{"compound": "tetragonal SiS2", "space_group": "#122", "system": "Cr_Si defect, 1-in-8 replacement", "method": "DFT (PBEsol)", "substitution energy [eV]": 1.93}
{"compound": "1T-TiS2", "space_group": "P-3m1", "system": "Fe substituting for Ti, 1 in 9", "method": "rVV10", "substitution energy [eV]": 3.47}
{"compound": "monoclinic Mg1 O2 V1", "space_group": "#12", "system": "Y_Mg defect, 1-in-8 replacement", "method": "r2SCAN+rVV10", "substitution energy [eV]": 1.46}
{"compound": "monoclinic Al3 Co1 Ti4", "space_group": "#8", "system": "Pt_Co defect, 1-in-5 replacement", "method": "DFT (PBEsol)", "substitution energy [eV]": -1.32}
{"compound": "tetragonal Cs3 I6 La1", "space_group": "#84", "system": "Rb_Cs defect (next to 2 Cs and 8 I), 1-in-12 replacement", "method": "r2SCAN meta-GGA", "substitution energy [eV]": 0.19}
{"compound": "Fe9CoPt2", "space_group": "P4/mmm", "system": "Ru substituting for Fe (site 1 of 4), 1 in 18", "method": "DFT (PBEsol)", "substitution energy [eV]": 0.89}
{"compound": "monoclinic Cu2 Ga2 Se1 Te3", "space_group": "#5", "system": "Hg_Ga defect, 1-in-8 replacement", "method": "r2SCAN+SOC", "remark": "doubtful: it includes the strain energy of another functional's geometry", "substitution energy [eV]": 0.80}
{"compound": "orthorhombic Cu2 Ge1 S3", "space_group": "#44", "system": "In_Ge defect, 1-in-5 replacement", "method": "PET-OMat-S (machine-learned potential)", "substitution energy [eV]": -0.58}
{"compound": "MgAl2Se4", "space_group": "I-42m", "system": "P substituting for Se, 1 in 20", "method": "DFT-LDA", "remark": "doubtful: it includes the strain energy of another functional's geometry", "substitution energy [eV]": 2.06}
{"compound": "rhombohedral Mo4 Nb2 W1", "space_group": "#160", "system": "Mn_Mo defect (next to 4 Mo and 4 Nb), 1-in-16 replacement", "method": "DFT (PBEsol)", "substitution energy [eV]": 0.47}
{"compound": "MoSi2-type Au2Al", "space_group": "#139", "system": "Li_Al defect, 1-in-9 replacement", "method": "r2SCAN+rVV10", "substitution energy [eV]": -0.54}
{"compound": "orthorhombic Pb1 Sn3 Te4", "space_group": "#65", "system": "Cu_Sn defect (site 1 of 2), 1-in-12 replacement", "method": "mBEEF", "remark": "doubtful: it includes the strain energy of another functional's geometry", "substitution energy [eV]": 0.55}
{"compound": "monoclinic K1 O4 Re1", "space_group": "#15", "system": "Sr_K defect, 1-in-4 replacement", "method": "DFT-LDA", "remark": "doubtful: it includes the strain energy of another functional's geometry", "substitution energy [eV]": -1.77}
{"compound": "orthorhombic C1 N1 Ta2", "space_group": "#36", "system": "B_N defect, 1-in-8 replacement", "method": "SevenNet-l3i5 (machine-learned potential)", "substitution energy [eV]": 2.44}
{"compound": "Ca2BeN2", "space_group": "I4/mmm", "system": "C substituting for N, 1 in 10", "method": "SCAN+rVV10", "substitution energy [eV]": 4.15}
{"compound": "hexagonal Bi5 La3 Ti1", "space_group": "#193", "system": "Ca_La defect, 1-in-12 replacement", "method": "DFT-LDA", "remark": "doubtful: it includes the strain energy of another functional's geometry", "substitution energy [eV]": 0.44}